Simulation summary

HSE06 hybrid DFT gives three-coordinated Si defect (2 × Si, 1 × O neighbors) near the interface of Si(001) with Al2O3 (0.6 Å into the Si from interface 1, the upper (001) face of Si against Al2O3, total charge +1, reaction: Si-H → bare Si + H in a nearby bond) (remark: one path at one site in one model; this method missed its lab check) an E_‡ relative to the neutral passivated site and a separate hole at the Si VBM of 2.21 eV and a FS energy w.r.t. neutral passivated site + h⁺ at E_VBM(Si) of 1.48 eV.